Crystal; System; Functional; Remark; Broken backbonds per supercell
initially clean, siloxane-terminated α-quartz SiO₂(0001) surface after adsorption of 7.0 HCl molecules per nm²; in-plane supercell area: 1.44 nm2; r2SCAN+rVV10; a rebuilt layer, which a real surface needn't reach; 14